We ran rev-vdW-DF2 on r²SCAN+rVV10 geometries on one Re adatom on free-standing graphene with a ring vacancy, i.e. six atoms of one hexagon missing (remark: the same calculation in r2SCAN+rVV10 missed its lab check) and found that its energy relative to an adatom on the pristine sheet at its deepest site is -9.09 eV.